Simulation summary

1. methylated amorphous SiO2 with 2.8 Si-CH3/nm² and 1.4 OH/nm² (model of SiOCH), reaction O-H* + IMe → O* and (IMe·H)* (IMe = 1,3-dimethylimidazol-2-ylidene), 1.45 nm² supercell, gas pressure 10 Pa: transition-state theory on HSE06-D3(BJ)//r2SCAN+rVV10 (remark: r2SCAN+rVV10 missed its lab check on sticking probabilities; one patch of a glass that a learned potential made; the product can fall back, so it assumes a further step that takes 1 s; the slab may have a lower form) log10 of the net rate per site in s⁻¹, ignoring competing reactions (150 °C) 0.7, log10 of the net rate per site in s⁻¹, ignoring competing reactions (250 °C) -1.1, log10 of the net rate per site in s⁻¹, ignoring competing reactions (350 °C) -3.1, log10 of the net rate per site in s⁻¹, ignoring competing reactions (450 °C) -4.6
2. amorphous Si3N4 with 4.3 NH2 and 4.3 NH per nm², reaction [C2H2N3]* + HfCl4 → Cl* + [C2H2N3]HfCl3 at a full inhibitor layer of 1,2,4-triazole (bound by triazole + NH2* → C2H2N3* + NH3; 3.4 per nm²), 1.16 nm² cell, gas at 10 Pa: transition-state theory on ωB97M-V//r2SCAN+rVV10 (remark: not checked against measurements; its edge-sharing tetrahedra may be unusually reactive; one patch of a glass that a learned potential made; the slab has a lower form; with estimated vibrations) log10 of the net rate per site in s⁻¹, ignoring competing reactions (150 °C) -15.5, log10 of the net rate per site in s⁻¹, ignoring competing reactions (250 °C) -10.1, log10 of the net rate per site in s⁻¹, ignoring competing reactions (350 °C) -6.5
3. m-ZrO2(-111) hydroxylated with 4.5 bridging OH nm⁻², reaction [C4H9S]* + MoCl5 → Cl* + [C4H9S]MoCl4 at a full inhibitor layer of butanethiol (bound by BuSH + OH* → C4H9S* + H2O; 3.0 per nm²), 1.33 nm² supercell, gas pressure 10 Pa: transition-state theory on r2SCAN+rVV10 (remark: not checked against measurements; in the adsorbed product the ligand only bridges to the surface; no saddle was found; the products lie above the transition state; with estimated vibrations) log10 of the net rate per site in s⁻¹, ignoring competing reactions (250 °C) 2.0, log10 of the net rate per site in s⁻¹, ignoring competing reactions (400 °C) 4.1, log10 of the net rate per site in s⁻¹, ignoring competing reactions (550 °C) 4.0
4. amorphous HfO2 with 6.7 OH per 100 Å² of surface, reaction [CHO2]* + HfCl4 → Cl* + [CHO2]HfCl3* at a full inhibitor layer of HCOOH (bound by HCOOH + OH* → CHO2* + H2O; 6.7 per nm²), less one molecule per cell,, 1.19 nm² supercell, gas pressure 10 Pa: transition-state theory on optB88-vdW//r2SCAN+rVV10 (remark: not checked against measurements; from a constrained structure, not a true saddle; in the adsorbed product the ligand only bridges to the surface; one patch of a glass that a learned potential made; other bonds change too; the product can fall back, so it assumes a further step that takes 1 s; with estimated vibrations) log10 of the net rate per site in s⁻¹, ignoring competing reactions (150 °C) -0.7, log10 of the net rate per site in s⁻¹, ignoring competing reactions (250 °C) -2.4, log10 of the net rate per site in s⁻¹, ignoring competing reactions (350 °C) -4.1
5. clean (0001) surface of ruthenium, reaction [C5H6O2]H* + Ru(dmpd)2 → [C5H6O2]Ru(dmpd)* + Hdmpd (Ru(dmpd)2 = bis(2,4-dimethylpentadienyl)ruthenium) at a full inhibitor layer of acetylacetone (enol) (bound by Hacac → C5H7O2* + ½ H2; 2.5 per nm²), 1.57 nm² supercell, gas pressure 10 Pa: transition-state theory on r2SCAN+rVV10 (remark: not checked against measurements; with estimated vibrations) log10 of the net rate per site in s⁻¹, ignoring competing reactions (150 °C) -16.6, log10 of the net rate per site in s⁻¹, ignoring competing reactions (250 °C) -14.0, log10 of the net rate per site in s⁻¹, ignoring competing reactions (350 °C) -12.2
6. bare Mo(110), reaction MoCl5 → MoCl4* + Cl* at a full inhibitor layer of hexanethiol (bound by HexSH → C6H13* + S* + ½ H2; 2.6 per nm²), 1.54 nm² cell, gas at 10 Pa: transition-state theory on rev-vdW-DF2//r2SCAN+rVV10 (remark: not checked against measurements; an upper limit; its electronic state is in doubt; other bonds change too; the adsorbed precursor is ionized, so this holds only at about one per cell; the inhibitors move aside, over an unknown barrier; with estimated vibrations) log10 of the net rate per site in s⁻¹, ignoring competing reactions (250 °C) 4.1, log10 of the net rate per site in s⁻¹, ignoring competing reactions (400 °C) 4.1, log10 of the net rate per site in s⁻¹, ignoring competing reactions (550 °C) 2.2
7. bare TiN(100), reaction MoCl5 → MoCl4* + Cl* at a full inhibitor layer of benzotriazole (bound by benzotriazole → C6H4N3* + ½ H2; 5.0 per nm²), 1.78 nm² cell, gas at 10 Pa: transition-state theory on rev-vdW-DF2//r2SCAN+rVV10 (remark: not checked against measurements; from a constrained structure, not a true saddle; its electronic state is in doubt; the adsorbed precursor is ionized, so this holds only at about one per cell; the final products' energy is unknown; with estimated vibrations) log10 of the net rate per site in s⁻¹, ignoring competing reactions (250 °C) -40.8, log10 of the net rate per site in s⁻¹, ignoring competing reactions (400 °C) -32.2, log10 of the net rate per site in s⁻¹, ignoring competing reactions (550 °C) -26.7
8. clean (110) surface of tungsten, reaction [S]* + Ta(NtBu)(NMe2)3 → NMe2* + [S]Ta(NtBu)(NMe2)2 (Ta(NtBu)(NMe2)3 = (tert-butylimido)tris(dimethylamido)tantalum) at a full inhibitor layer of butanethiol (bound by BuSH → C4H9* + S* + ½ H2; 2.7 per nm²), less one molecule per cell,, 1.48 nm² supercell, gas pressure 10 Pa: transition-state theory on rev-vdW-DF2//r2SCAN+rVV10 (remark: not checked against measurements; with estimated vibrations) log10 of the net rate per site in s⁻¹, ignoring competing reactions (150 °C) -29.0, log10 of the net rate per site in s⁻¹, ignoring competing reactions (250 °C) -23.1, log10 of the net rate per site in s⁻¹, ignoring competing reactions (350 °C) -19.1
9. amorphous Al2O3 with 7.2 OH per 100 Å² of surface, reaction O-H* + WCl5 → O-WCl4* + HCl at a full inhibitor layer of bis(dimethylamino)dimethylsilane (bound by SiMe2(NMe2)2 + H* → SiC4H12N* + C2H7N; 1.8 per nm²), less one molecule per cell,, 1.11 nm² supercell, gas pressure 10 Pa: transition-state theory on r2SCAN+rVV10 (remark: not checked against measurements; one patch of a glass that a learned potential made; the slab has a lower form; with estimated vibrations) log10 of the net rate per site in s⁻¹, ignoring competing reactions (250 °C) 4.1, log10 of the net rate per site in s⁻¹, ignoring competing reactions (400 °C) 4.0, log10 of the net rate per site in s⁻¹, ignoring competing reactions (550 °C) 4.0
10. Si(100)-(2×1), with one H on each dimer atom, reaction SiH4 → SiH3* + H* (opening one of the surface's Si-Si bonds), 1.18 nm² cell, gas at 10 Pa: transition-state theory on ωB97M-V//r2SCAN+rVV10 (remark: r2SCAN+rVV10 missed its lab check on sticking probabilities) log10 of the net rate per site in s⁻¹, ignoring competing reactions (150 °C) -24.2, log10 of the net rate per site in s⁻¹, ignoring competing reactions (250 °C) -19.1, log10 of the net rate per site in s⁻¹, ignoring competing reactions (350 °C) -15.6, log10 of the net rate per site in s⁻¹, ignoring competing reactions (450 °C) -13.0
11. amorphous Ta2O5 with 4.7 OH per 100 Å² of surface, reaction O-H* + Ru(PhEt)(Et-chd) → O-Ru(Et-chd)(PhEt·H)* (Ru(PhEt)(Et-chd) = (1-ethyl-1,4-cyclohexadiene)(ethylbenzene)ruthenium), 1.27 nm² supercell, gas pressure 10 Pa: transition-state theory on optB88-vdW//r2SCAN+rVV10 (remark: r2SCAN+rVV10 missed its lab check on sticking probabilities; a lower path may exist; one patch of a glass that a learned potential made; the path runs on past a lower product; the product can fall back, so it assumes a further step that takes 1 s; the slab has a lower form; with estimated vibrations) log10 of the net rate per site in s⁻¹, ignoring competing reactions (150 °C) -7.5, log10 of the net rate per site in s⁻¹, ignoring competing reactions (250 °C) -6.4, log10 of the net rate per site in s⁻¹, ignoring competing reactions (350 °C) -7.5, log10 of the net rate per site in s⁻¹, ignoring competing reactions (450 °C) -8.7
12. w-CoO(0001) with a bridging OH density of 5.7 × 10¹⁴ cm⁻² (Co native oxide model), reaction O-H* + HfCp(OMe)3 → O-Hf(C5H5)(OMe)2* + MeOH (HfCp(OMe)3 = (cyclopentadienyl)trimethoxohafnium), 1.40 nm² supercell, gas pressure 10 Pa: transition-state theory on rev-vdW-DF2//r2SCAN+rVV10 (remark: this method missed its lab check on sticking probabilities; includes a rearrangement of the surface; this method nearly closes the oxide's gap) log10 of the net rate per site in s⁻¹, ignoring competing reactions (150 °C) 4.1, log10 of the net rate per site in s⁻¹, ignoring competing reactions (250 °C) 4.1, log10 of the net rate per site in s⁻¹, ignoring competing reactions (350 °C) 4.1, log10 of the net rate per site in s⁻¹, ignoring competing reactions (450 °C) 3.9
13. clean (111) surface of copper, reaction [C5H7O2]* + Hf(NMe2)4 → NMe2* + [C5H7O2]Hf(NMe2)3* (Hf(NMe2)4 = tetrakis(dimethylamido)hafnium) at a full inhibitor layer of acetylacetone (enol) (bound by Hacac → C5H7O2* + ½ H2; 2.7 per nm²), less one molecule per cell,, 1.48 nm² supercell, gas pressure 10 Pa: transition-state theory on optB88-vdW//r2SCAN+rVV10 (remark: not checked against measurements; a product has no bond to the surface, and might desorb; from a constrained structure, not a true saddle; the product can fall back, so it assumes a further step that takes 1 s; with estimated vibrations) log10 of the net rate per site in s⁻¹, ignoring competing reactions (150 °C) 4.0, log10 of the net rate per site in s⁻¹, ignoring competing reactions (250 °C) 0.1, log10 of the net rate per site in s⁻¹, ignoring competing reactions (350 °C) -2.8